Calculated properties

We ran transition-state theory on optB88-vdW//r2SCAN+rVV10 (no better than guessing on published processes) on the initial uptake of tricarbonyl(trimethylenemethane)ruthenium after the inhibitor butanethiol (100 Pa; a layer with a one-molecule gap in each cell wherever it stays) on bare C54-TiSi2(001) versus amorphous SiO2 with 4.1 OH per nm² (precursor at 10 Pa) (remark: r2SCAN+rVV10 missed its lab check on sticking probabilities; first steps on ideal surfaces, not a film's selectivity; one patch of a glass that a learned potential made; the limits are for a further step that takes 1 s or no time; the reference surface relaxed to a lower form; the slab has a lower form; this approach missed its lab check on selectivity; uptake on TiSi2(001) is rough) and found that its lower limit of log10 of the uptake rate on TiSi2(001) over that on SiO2 (150 °C) is -14.9, its lower limit of log10 of the uptake rate on TiSi2(001) over that on SiO2 (250 °C) is -12.3, its lower limit of log10 of the uptake rate on TiSi2(001) over that on SiO2 (350 °C) is -10.4, its upper limit of log10 of the uptake rate on TiSi2(001) over that on SiO2 (150 °C) is -10.9, its upper limit of log10 of the uptake rate on TiSi2(001) over that on SiO2 (250 °C) is -6.8 and its upper limit of log10 of the uptake rate on TiSi2(001) over that on SiO2 (350 °C) is -3.8.